Simulation summary

DFT-PBEsol run on InAlGaSbAs2 [C2] finished: formation energy referenced to the Imm2 phases of InAl2SbAs2 and InGa2SbAs2 = 2.150 meV atom⁻¹